Computed values

Formula & Space group & System & Theory & Remark & Result \\
\hline
gaseous Sb(vinyl)Cl & - & name: chloro(vinyl)antimony & ωB97M-V//ωB97X-D3(BJ) & not checked against measurements & adiabatic electron affinity E$_{ea}$ 1.60 eV \\
Si(001)/SiO$_2$/HfO$_2$ stack & - & O atom (bonded to 2 Si at 1.65 to 1.66 Å with an angle of 139°; 2.6 Å from the defect's centre; 2.9 Å into the amorphous SiO2 from the Si/SiO2 interface at the channel's upper face) at an O vacancy (charge 0; 2.2 Å into the amorphous SiO2 from the Si/SiO2 interface at the channel's upper face) in a stack & PBEsol ΔSCF on HSE06 geometries & atoms' shifts narrowly missed their lab check; one small model of the interface & O 1s CLS vs. the average BE in the interior of the defect-free a-SiO$_2$ layer atop the channel -0.36 eV; initial-state part of the O 1s shift (relative to the mean line inside the amorphous SiO2 on the channel's upper face without the defect) -0.11 eV; final-state (screening) part of the O 1s shift (relative to the mean line inside the amorphous SiO2 on the channel's upper face without the defect) -0.25 eV \\
gas-phase MoOCl$_4$ + BCl$_3$ → Mo(BCl$_2$O)Cl$_5$ addition intermediate & - & singlet, both breaking and forming bonds present & ωB97M-V//ωB97X-D3(BJ) & not checked against measurements & enthalpy change from the free reactants at 298 K 44.1 kJ/mol \\
free-standing (011) slab of polar orthorhombic (Pca21) HfO$_2$ with 8 cation layers & - & spontaneous polarization along c, (1×2) supercell, 1 O²⁻/74 Å² shifted from the − face to the + face & r2SCAN+rVV10 & not checked against measurements & relaxation of the metal-layer spacing d_7,8 compared with the bulk crystal (first layer on the positive side of the polarization) -9.8 % \\
cubic Mo & Im$\bar{3}$m, cubic & adsorbed atomic H on the (110) surface, H adsorbed at the step and coordinated to 2 Mo in the edge row and 1 Mo in the terrace, on unreconstructed stepped (5 4 $\bar{1}$) with 11.5 Å terraces and steps parallel to [1$\bar{1}$1], one H every 8.1 Å along the step & PBEsol & not checked against measurements & ΔE vs. lowest-energy terrace site 0.05 eV \\
InGaZnO$_4$ (amorphous, quench rate = 3 K/ps) & - & O atom (bonded to 1 In and 2 Ga; 3.50 Å from the defect) at an O vacancy holding two H (charge 0; as two H on metals; the missing O was bonded to 2 In and 1 Zn; nearest metals In at 2.0 Å, In at 2.1 Å, Zn at 2.2 Å, Ga at 2.9 Å and Zn at 3.3 Å) & HSE06 on r2SCAN geometries & such values missed their lab check; a learned potential made the glass & nuclear quadrupole coupling constant C_Q of ¹⁷O 5.31 MHz \\
Si & - & B$_{Si}$-Pt$_{Si}$ pair, charge 0, spin 1/2, about C3v symmetry, nucleus: Si with 4 Si at 2.35 to 2.37 Å, 6.14 Å from the atom with the most spin, mean of 3 alike & r2SCAN on HSE06 geometries & the isotropic part lacks core polarization & isotropic hyperfine constant a(²⁹Si) -25.6 MHz; ²⁹Si anisotropic HFCC A$_{aniso}$ (A∥ = A$_{iso}$ + 2A_aniso) -4.71 MHz \\
gas-phase reaction MoO2(Me-amd)2 + H2 → MoO2H(Me-amd) + HMe-amd & - & Me-amd: N,N'-dimethylacetamidinato & ωB97M-V//PBE0-D3(BJ) & not checked against measurements & enthalpy of reaction at 298 K 61.2 kJ/mol; reaction Gibbs free energy at 298 K and 1 bar 39 kJ/mol; reaction Gibbs free energy at 500 K and 1 bar 22 kJ/mol; reaction Gibbs free energy at 700 K and 1 bar 7 kJ/mol \\
wurtzite AlN with Y on 25% of the cation sites, with the dopants confined to every second basal plane & - & stress-free, Al36Y12N48 cell, single domain & HSE06 & not checked against measurements & elastic stiffness coefficient c11 (Voigt notation) 281 GPa; elastic stiffness coefficient c12 (Voigt notation) 123 GPa; elastic stiffness coefficient c13 (Voigt notation) 117 GPa; elastic stiffness coefficient c33 (Voigt notation) 273 GPa; elastic stiffness coefficient c44 (Voigt notation) 68 GPa \\
formation of the ZrCl$_3$⁻ product ion from gas-phase Zr(SiH$_3$)Cl$_3$⁻ by SiH$_3$ loss & - & - & ωB97M-V//ωB97X-D3(BJ) & not checked against measurements; a ground state's spin is unsure & dissociation energy D_0 2.80 eV \\
gaseous ZrMe2 & - & - & ωB97M(2)//PBE0-D3(BJ) & a ground state's spin is unsure & E(triplet) − E(singlet) -5.2 kJ/mol \\
cubic Cu & Fm$\bar{3}$m, cubic & free-standing 0.62 nm thick (111) film, 3-atomic-layer slab, ordered H adsorption on the top side at 9 × 10¹⁴ atoms/cm², conduction along [10$\bar{1}$] at 300 K, site-projected within atomic spheres & r2SCAN & - & fraction of the ballistic conductance carried by the adsorbed H atoms 1.9 %; G$_{layer}$/G$_{total}$ (ballistic, layer 1 from the top) 32.9 %; G$_{layer}$/G$_{total}$ (ballistic, layer 2 from the top) 30.9 %; G$_{layer}$/G$_{total}$ (ballistic, layer 3 from the top) 34.2 % \\
In vacancy with 3 added H atoms near the amorphous HfO$_2$/amorphous In$_3$GaZn$_2$O$_8$ interface & - & at a depth of 3.2 Å in amorphous In$_3$GaZn$_2$O$_8$ from interface 1 & HISS & one site in one model; includes a wider rearrangement of the stack; not checked against measurements & energy released on binding 3 free H atoms at constant charge 0 13.72 eV; total binding energy with respect to 3 isolated H atoms (positive = stable), Fermi level at the middle of the a-In$_3$GaZn$_2$O$_8$ band gap 13.72 eV \\
ZnO (wurtzite), Mg content 50% of cation sites & - & (0001) layer under equibiaxial strain of -3%, one Zn$_{24}$Mg$_{24}$O$_{48}$ special quasi-random cell, domain-wall-free polarity inversion through the h-BN-like layered structure & LDA & - & c-axis spontaneous polarization, half the polarization change on switching 96.6 μC/cm2 \\
reaction Ti(CH3)Cl3* + Al* → Ti(CH3)Cl2* + AlCl* on Al-terminated γ-TiAl(110) & - & - & harmonic transition-state theory on RPBE//rev-vdW-DF2 & may include the slab's own magnetism & log10 of the site-normalized backward rate constant in s⁻¹ at unit coverages, 300 °C 3.8 \\
HCl adsorbed at the a-Si$_3$N$_4$ surface with 4.3 nm⁻² NH$_2$ and 4.3 nm⁻² NH & - & molecular adsorption, coverage 0.86 nm⁻² & RPA+rSE@PBEsol//r2SCAN+rVV10 & not checked against measurements; one small patch, and a learned potential made the glass; the surface is metastable, as it has a lower form; at best metastable, as a reacted form is lower in r2SCAN+rVV10 & adsorption energy, defined as E(adsorbate/surface) − E(surface) − E(free adsorbate) -0.23 eV \\
cubic diamond (C) & - & N$_{i}$ defect, energetically preferred configuration in each charge state & r2SCAN & - & algebraically smallest eigenvalue of P$_{ij}$, the elastic dipole tensor, in the 0 charge state (positive if the crystal expands) 11.6 eV; second-largest principal component of the elastic dipole tensor for charge state 0 (positive if the defect expands the lattice) 13.4 eV; P$_1$ in the 0 charge state (elastic dipole principal values ordered P$_1$ ≥ P$_2$ ≥ P$_3$, positive for dilatation of the crystal) 60.0 eV \\
bare TiN(100) versus amorphous SiO$_2$ with 4.1 OH per nm² & - & initial uptake of bis(tert-butylimido)bis(dimethylamido)molybdenum after the inhibitor pyridine (100 Pa; a layer with a one-molecule gap in each cell wherever it stays), under 10 Pa of precursor & transition-state theory on r2SCAN+rVV10 (no better than guessing on published processes) & this method missed its lab check on sticking probabilities; first steps on ideal surfaces, not a film's selectivity; one patch of a glass that a learned potential made; the limits are for a further step that takes 1 s or no time; the slab has a lower form; this approach missed its lab check on selectivity; uptake on SiO2 may be too high; uptake on TiN(100) is rough & lower-bound log₁₀ uptake-rate ratio, TiN(100)/SiO$_2$, at 150 °C -26.9; lower-bound log₁₀ uptake-rate ratio, TiN(100)/SiO$_2$, at 250 °C -26.2; lower-bound log₁₀ uptake-rate ratio, TiN(100)/SiO$_2$, at 350 °C -25.6; log10(r_TiN(100)/r_SiO$_2$) upper bound (150 °C) -18.2; log10(r_TiN(100)/r_SiO$_2$) upper bound (250 °C) -16.9; log10(r_TiN(100)/r_SiO$_2$) upper bound (350 °C) -15.9 \\
Si$_3$N$_4$-on-GaN heterostructure with (1$\bar{1}$00) substrate orientation & - & N atom (bonded to 3 Si at 1.72 to 1.80 Å; 1.1 Å into the amorphous Si3N4 from the interface) in a stack & r2SCAN ΔSCF on HSE06 geometries & atoms' shifts narrowly missed their lab check; one small model of the interface; includes this model's interface dipole & N 1s binding energy shift relative to the average inside the GaN layer -0.81 eV \\
the reaction Mo(N(CH3)2)2* → Mo(CH3NCH2)(N(CH3)2)* + H* on Si-terminated Mo3Si(110) & - & - & rev-vdW-DF2 & this method puts whole depositions too far uphill & ΔE$_{rxn}$ (species adsorbed separately) 0.15 eV \\
sinoite (Si$_2$N$_2$O) & - & Zn$_{Si}$ defect, charge 0, spin 1, about C1 symmetry, nucleus: Si with 1 O at 1.61 Å and 3 N at 1.71 to 1.73 Å, 1.73 Å from the atom with the most spin & HSE06 & the isotropic part lacks core polarization & ²⁹Si principal hyperfine coupling constant (smallest in magnitude) 15.3 MHz; intermediate-magnitude principal value of the ²⁹Si hyperfine tensor 15.6 MHz; largest-magnitude principal value of the ²⁹Si hyperfine tensor 16.0 MHz \\
bare amorphous Al$_2$O$_3$ surface & - & reaction SiMe3(NMe2) → SiMe3* + NMe2* (SiMe3(NMe2) = (dimethylamino)trimethylsilane), simulation cell cross-section 1.11 nm² & r2SCAN+rVV10 & not checked against measurements; one patch of a glass that a learned potential made & E(adsorbed products) − E(separated reactants) -2.17 eV \\
CF adsorbed on bare Co(0001) & - & coverage 1.19 per nm², intact & r2SCAN+rVV10 & - & adsorbate net charge from Bader analysis -0.56 e; change in work function on adsorption (ΔΦ) 0.05 eV; size of the Hirshfeld-partitioned spin moment on the adsorbed species 0.19 Bohr magnetons \\
amorphous In-Ga-Zn-O (In:Ga:Zn = 2:1:2) & - & O atom (bonded to 1 In and 2 Zn; to 2 In and 1 Zn without the defect; 3.01 Å from the defect) at an O vacancy (charge +2; the missing O was bonded to 1 Ga and 3 Zn; nearest metals Ga at 2.1 Å, Zn at 2.2 Å, Zn at 2.3 Å, Zn at 2.7 Å and Zn at 3.2 Å) & LAK on r2SCAN geometries & such values missed their lab check; a learned potential made the glass; includes a lasting rearrangement of the glass & nuclear quadrupole coupling constant C_Q of ¹⁷O 2.36 MHz \\